Calculations on the carbon self-interstitial (C_i) in 4H-carborundum (spin magnetic moments of 0 and 1 μB in charge states +2 and +1, respectively) with HISS (remark: such values missed their lab check) yield a PL band width W(0 K) for electron capture by the +2 state of 0.45 eV.
With HISS, we obtain for Mo on Hf's site in monoclinic HfO2 (space group P21/c) (net spin 1 μB at charge +1 and 2 μB at charge 0) (remark: the host also self-traps holes; such values missed their lab check) a free-to-bound emission linewidth at 0 K (hole capture in charge state 0) of 0.55 eV.
Calculations on Pb on Ga's site in wurtzite GaN (space group P63mc) (net spin 1 μB at charge 0 and 0 μB at charge -1) with r²SCAN (remark: one charge would lose its carrier to a band; such values missed their lab check) yield a free-to-bound emission linewidth at 0 K (hole capture in charge state -1) of 0.43 eV.
With DD-r²SCAN, we obtain for As on Si's site in β-Si3N4 (space group P63/m) (net spin 1 μB at charge 0 and 0 μB at charge -1, in a metastable form at charge 0) (remark: it has rearranged away from the named sites; one charge is never the lowest (negative U); such values missed their lab check) a PL band width W(0 K) for electron capture by the 0 state of 0.70 eV and a free-to-bound emission linewidth at 0 K (hole capture in charge state -1) of 0.67 eV.